chalcopyrite InGaP<sub>2</sub> [I-42d]
functional: evGW0 from r2SCAN
least direct gap by evGW0: 2.08 eV
experimental value: Ga0.5In0.5P (alloy, F-43m): band gap = 1.9 eV (298 K, direct, random alloy (disordered Ga/In))

orthorhombic Be<sub>2</sub>B<sub>2</sub>O<sub>5</sub> [Cmc2<sub>1</sub>]
functional: evGW0 from r2SCAN
least direct gap by evGW0: 11.71 eV